First-principles data

1. 4H-SiC (P63mc), Ge on C's site, 4H polytype, hexagonal (h) C site, charge +2, 2 unpaired electrons, no free-carrier scattering, 1e20 defects/cm³, averaged over directions: HSE06 (partly with r²SCAN force constants) + T-matrix and Boltzmann transport (remark: the same calculation in r2SCAN missed its lab check on dopants that give free carriers; the defect's scattering is probably a little low; leaves out scattering by the defect's spin or reorientation; rough, as its electronic state depends on the k-points; the force constants are rough) lattice thermal conductivity κL at 300 K including only the force-constant perturbation of the defect 87.4 W/mK